DFT results

PW91 predicts that HfVO4 (Pmc21) has a calculated energy gap of 0.00 eV.
r2SCAN gives NbAlN2 (11-20) (P-3m1) (d_slab = 5.8 Å) an electron affinity χ of 3.47 eV.
r2SCAN+D3(BJ) gives a sheet of HfZrS4 (C2/m) (2 layers) a cleaving energy of 0.35 J/m².
PBEsol predicts that Ti substituting for Ga in In2GaAlSb4 (P-4m2) (1 in 4) has a net spin magnetisation per cell of 0.924 Bohr magnetons and a maximum local spin moment of 0.735 Bohr magnetons.
r2SCAN gives the (100) surface of ZrTiO4 (Pmn21) (7.8 Å film) an ionisation energy of 7.64 eV.
PBE+D3(BJ)+SOC gives LiAuO (100) (I4/mmm) (d_slab = 9.2 Å) a calculated energy gap of 0.00 eV.
PBEsol predicts that Al2SnO5 (Cmcm) has a heat of formation of -2.50 eV per atom.
As measured, TiSi (Pnma) has a formation enthalpy of -164.6 kJ/mol (298 K). revPBE predicts that TiSi (Cmmm) has a heat of formation of -0.51 eV per atom.
PBE+D3(BJ) gives a sheet of CdCl2 (R-3m) (1 layer) (remark: doubtful) a hole effective mass (harmonic mean over directions) of 1.108 m₀.
PBEsol predicts that RbC2N3 (010) (Pbcm) (d_slab = 9.8 Å) has a mean nearest-neighbor separation of 1.484 Å, a slab thickness between the outermost nuclei of 8.154 Å and a minimum atomic pair distance r_min of 1.176 Å.
LDA predicts that MoReS2Te2 (Imm2) has a DOS within ~0.4 eV of EF of 0.435 states/eV per atom.
PBEsol predicts that Ca3Hg2 (100) (P4/mbm) (d_slab = 12.6 Å) has a mean nearest-neighbor separation of 3.122 Å, a slab thickness between the outermost nuclei of 10.79 Å and a minimum atomic pair distance r_min of 3.050 Å.
PET-OMat-S (machine-learned potential) predicts that Cd2Zn2SeS3 (Fmm2) has an aggregate shear-wave velocity VS of 2.261 km/s and an elastic Debye temperature θD of 261.7 K.
PBE+D3(BJ) gives a neutral In vacancy (site 2 of 2) in ε-InSe (P-6m2) (32-atom cell, In-rich) an E_f of 2.43 eV.
PBE gives Mg2Zn (I4/mmm) an atomic volume of 19.7 A^3/atom.
SCAN predicts that a neutral V(Na) center in ilmenite sodium metaantimonate (R-3) (40-atom supercell) has a net spin magnetisation per cell of 1 Bohr magnetons and a maximum local spin moment of 0.103 Bohr magnetons.
r2SCAN predicts that the (11-20) surface of GaAlP2 (R3m) (7.8 Å film) has an ionisation energy of 5.87 eV.
Measurements on AlAs (cubic, F-43m) find a density of 3.76 g/cm³ (300 K). PBEsol predicts that rocksalt aluminium arsenide has an a-axis lattice constant of 5.254 Å, a ρ of 4.666 g/cm^3, a mean nearest-neighbor separation of 2.627 Å and a mean separation ⟨d⟩ between arsenic and its 6 closest neighbors of 2.627 Å.
PBEsol gives Mg3Li2Au (P-3m1) a heat of formation of -0.32 eV per atom.
PBE gives the (010) surface of AuAl (P21/m) (3.5 Å film) (remark: doubtful) a DOS within ~0.4 eV of EF of 0.428 states/eV per atom.
PBEsol predicts that a C(N) center (next to 4 Sc and 2 Y) in Sc4YN5 (C2/m) (6.67% C doping) has a calculated E_gap (HOMO-LUMO) of 0.000 eV.
PET-MAD-S 1.6 (machine-learned potential) gives Cs3BiAs2F18 (P-3) a modulus of rigidity (Hill average) of 8.08 GPa, a Young's modulus (Voigt–Reuss–Hill average) of 20.66 GPa, a frequency of the highest optical mode at Γ in the computed cell of 687.3 1/cm, a ΔH_mix relative to CsAsF6 (R-3) and CsBiF6 (R-3) of 3.924 meV/atom, a VRH Poisson's ratio of 0.279 and a polycrystalline longitudinal elastic wave velocity vl of 2.479 km/s.
PBE gives a B(C) center in HfZrC2 (R-3m) (substitution level 1/14) a DOS within ~0.4 eV of EF of 0.176 states/eV per atom.
r2SCAN gives an atomically thin sheet of diboron trioxide (R-3c) (layer count 3) an electron affinity χ of 1.92 eV.